According to r2SCAN, LiAg$_2$SbS$_4$ in I$\bar{4}$ (under uniaxial strain of +1% in the [110] direction) has an energy relative to the unstrained cell of 0.306 meV/atom and a uniaxial stress, positive in tension of 0.424 GPa.
According to rMS-RPBEl, Sc$_3$AlN$_4$ in Pm$\bar{3}$m ((001)-plane biaxial strain: +4.5%, cell clamped out of plane) has an energy relative to the unstrained cell of 57.82 meV/atom and a mean in-plane stress, positive in tension of 16.87 GPa.
At the MS1 level, Ruddlesden-Popper Ba$_2$SnO$_4$ (under uniaxial strain of +3% in the [100] direction) shows an energy relative to the unstrained cell of 6.146 meV/atom and a uniaxial stress, positive in tension of 4.259 GPa.
At the PBEsol level, titanite-type CaGe$_2$O$_5$ in C2/c (biaxially strained by -1% in the (001) plane) shows an energy relative to the unstrained cell of 1.821 meV/atom and a mean in-plane stress, positive in tension of -2.589 GPa.